Calculations on SrIn2SnO6 (R-3) with HLE17 yield an effective mass of electrons of 0.41 mₑ.
Calculations on ScAlPAs (P-4m2) with DFT-LDA yield an effective mass of electrons of 0.46 mₑ.
With HISS+SOC, we obtain for K2GaYO4 (potassium gallium yttrium oxide) (P2/m) an effective mass of electrons of 0.37 mₑ.
With DFT (PBEsol), we obtain for ZnCd2HgS3Se (Pm) an effective mass of electrons of 0.07 mₑ.
Calculations on RbMg4P2Sb (P4/mmm) with DFT (PBEsol) yield an effective mass of electrons of 0.36 mₑ.
Calculations on TaAlF6 (tantalum aluminum fluoride) (Fm-3m) with hybrid DFT (HSE06) yield an effective mass of electrons of 2.77 mₑ.
With rMS-RPBEl, we obtain for Ca3PIBr2 (P4/mmm) an effective mass of electrons of 0.41 mₑ.
Calculations on InGaAlN3 (P3m1) with BLYP yield an effective mass of electrons of 0.15 mₑ.
Calculations on Ba2PtO4 (barium platinum oxide) (Cmmm) with DFT (PBEsol) (remark: doubtful: the gap is so narrow that the bands may be inverted) yield an effective mass of electrons of 2.16 mₑ.
With TASK, we obtain for Sb2S2Se (R-3m) an effective mass of electrons of 0.24 mₑ.
With AM05, we obtain for Li2CaGeSe2S2 (Fmm2) an effective mass of electrons of 0.41 mₑ.
With DFT-LDA, we obtain for MgSiF6 (Fm-3m) an effective mass of electrons of 0.57 mₑ.
With DFT (PBEsol), we obtain for Ba2Se2S (P-1) an effective mass of electrons of 0.37 mₑ.
With r2SCAN+SOC, we obtain for ordered Sc2Se1.5S0.5Te (C2) an effective mass of electrons of 0.61 mₑ.
With HISS+SOC, we obtain for potassium hexachloroplumbate (P-3m1) an effective mass of electrons of 0.61 mₑ.
Calculations on NaAlZrO4 (sodium aluminum zirconium oxide) (I-4) with DFT (r2SCAN) yield an effective mass of electrons of 0.61 mₑ.